Calculated properties

Calculations on the gas-phase reaction Co(tmeda)Cl2 → Co(CH3N(CH2)CH2CH2N(CH3)CH3)Cl + HCl (tmeda: tetramethylethylenediamine) with transition-state theory on PBE0-D3(BJ)//ωB97M-V with Lindemann falloff (remark: the same calculation in ωB97M-V missed its lab check on main-group rates; the saddle lies below the separated products; a ground state's spin is unsure; a bond opens before this saddle, over an unknown barrier) yield a log k upper limit (base 10, k in s⁻¹) at 300 °C and 100 Pa N2 of -7.4.
With DFT (PBEsol), we obtain for Hf0.5Zr0.5O2 (polar orthorhombic Pca2₁) doped with Mn on 6.25% of the cation sublattice and charge-balanced by vacancies on 3.12% of O sites (fully relaxed at zero stress, one Hf15Zr15Mn2O62 special quasirandom structure, uniform switching path that exchanges the polar and spacer layers) (remark: the same calculation in r2SCAN+rVV10 missed its lab check; real films switch at far lower fields) an intrinsic E_c from the steepest slope of the path (forward) of 10.2 MV/cm and an E_c,int from the path's maximum slope, backward direction of 6.0 MV/cm.
With rev-vdW-DF2//r2SCAN+rVV10, we obtain for the reaction O-MoCl4* + BH3 → O-MoHCl3* + BH2Cl (ligand swap with a co-reactant; following O-H* + MoCl5 → O-MoCl4* + HCl; the grafted Mo is bonded to one O of the surface) on silanol-terminated SiO2(101) in the α-cristobalite structure, α_OH = 4.9 OH/nm² (single silanols only) (surface supercell of 1.63 nm²) (remark: not checked against measurements) an energy barrier measured from the adsorbed state of 0.71 eV, a transition state energy with respect to the isolated reactants of -0.23 eV, a reverse activation barrier measured from the adsorbed final state of 0.43 eV and an E_a,overall incl. desorption (largest energy increase from any state to a later one) of 0.94 eV.
With transition-state theory on optB88-vdW//r2SCAN+rVV10, we obtain for the reaction Mo(cht)(CO)3 → Mo(cht)(CO)2* + CO (Mo(cht)(CO)3 = tricarbonyl(cycloheptatriene)molybdenum) at a full inhibitor layer of acetic acid (bound by AcOH + OH* → C2H3O2* + H2O; 5.4 per nm²), less one molecule per cell, on amorphous Al2O3 with 7.2 OH per nm² (1.11 nm² cell, gas at 10 Pa) (remark: not checked against measurements; a spectator ligand has slipped on or left its metal; one patch of a glass that a learned potential made; the reference layer relaxed to a lower form; the slab has a lower form; with estimated vibrations) a decadic logarithm of the rate coefficient in s⁻¹ for reaction out of the adsorbed state at 250 °C of -14.0.
Calculations on a Cu adatom on Mo(100) with transition-state theory on PBEsol (remark: the same calculation in r2SCAN+rVV10 missed its lab check on barriers) yield a hopping rate per path in the easiest direction at 25 °C of 0.045 s⁻¹, a hopping rate per path in the easiest direction at 100 °C of 29 s⁻¹, a hopping rate per path in the easiest direction at 250 °C of 45000 s⁻¹ and a hopping rate per path in the easiest direction at 400 °C of 2.7e+06 s⁻¹.
Calculations on aqueous [Zn(HO2)2(H2O)3] (trigonal bipyramidal, singlet, ligand bound by 2 O, protonated at O ×2; ligand, in any protonation state: peroxide) with B3LYP-D4/C-PCM with no outer waters yield a highest vibrational wavenumber in the harmonic approximation of 3815 cm^-1.
Calculations on the aqueous cleavage of the Si-O bond of Si(OH)3-OSn(OH)3 (a cluster model of a silicate of Sn) by HF2⁻ (3 further explicit waters, etchant at 1 mol/L, associative path) with LC-ωPBE-D3(BJ)/SMD//B3LYP-D4 (remark: this method missed its lab check; includes the metal's uptake of water; the metal may hold too few waters; forms with a further bridge, which can be much lower, were left out) yield a Gibbs free energy of the reactant complex relative to the separated reactants at 25 °C of -41.9 kJ/mol, a Gibbs free energy change at 25 °C from the separated reactants to transition state 1 (Si-F bond-forming step) of 3.8 kJ/mol, a Gibbs free energy at 25 °C of adduct intermediate Int1 referenced to the infinitely separated reactants of -10.4 kJ/mol, a relative Gibbs energy of the adduct INT2 (25 °C, separated reactants as zero) of -16.1 kJ/mol, a relative free energy of TS3 (3 H transfers, 25 °C, isolated reactants = 0) of 0.1 kJ/mol and a relative free energy ΔG of the adduct INT3 at 25 °C with the separated reactants as reference of -30.4 kJ/mol.
Calculations on HfO2 (polar orthorhombic Pca2₁) doped with Y on 12.5% of the cation sublattice and charge-balanced by vacancies on 3.12% of O sites (fully relaxed at zero stress, one Hf28Y4O62 special quasirandom structure, uniform switching path that exchanges the polar and spacer layers) with DFT-LDA (remark: not checked against measurements) yield an activation barrier for ferroelectric switching of 46.4 meV per formula unit, an energy of the polarization-reversed state with respect to the starting state, for a fixed dopant arrangement of 43.9 meV per formula unit and a c-axis spontaneous polarization, half the polarization change on switching of 43.3 μC/cm².